Simulation summary

EuGeTc (space group Pnma, #62); PBE+U; maximum atom-resolved spin moment 6.710 μB